Compound  Space group  Method  Metalens zone efficiency at 633 nm [%]
CaSn₂O₄  Imma  Meep, on r2SCAN with the gap of HSE06  42.3